First-principles data

Calculations on Ni3B in contact with AlN(10-10) with r2SCAN yield an interfacial energy σ of 1.77 J/m^2.
Calculations on AlAs1−xPx (x = 0.0625)/GaAs on a (110) GaAs substrate with HSE06+SOC yield a CBM of the second layer relative to the first layer of -0.066 eV, a VBM of the first layer relative to the second layer of -0.615 eV, a computed bandgap of the first layer of 1.986 eV and a computed bandgap of the second layer of 1.304 eV.
With r2SCAN+rVV10, we obtain for Ta(111) on B6O(0001) a minimum distance across the interface d_min of 2.33 angstrom and an interface dipole Δ of -0.85 eV.
With r2SCAN+rVV10 with HSE06 band edges, we obtain for ZrSiO4(100) deposited on cubic CdSe(110) a VBM of the film relative to the substrate of -2.79 eV and a CBM of the film relative to the substrate of 2.31 eV.